Computed values

* one Rh atom filling a monovacancy 2.3 Å beneath the Ru(101̄1) surface: rev-vdW-DF2 (remark: this method missed its lab check on pure metals) formation energy of substitutional Rh on the Ru site (referenced to the elemental solids) 0.14 eV, seg. energy (ref. like site at depth 4.4 Å, negative favors this site) 0.16 eV
* silver replacing one ruthenium atom in the topmost atomic plane of the aluminum/ruthenium-terminated (110) surface of RuAl: RPBE on rescaled rev-vdW-DF2 geometries (remark: the same calculation in rev-vdW-DF2 missed its lab check on pure metals) formation energy of substitutional Ag on the Ru site (referenced to the elemental solids) -0.36 eV, seg. energy (ref. like site at depth 4.2 Å, negative favors this site) -1.11 eV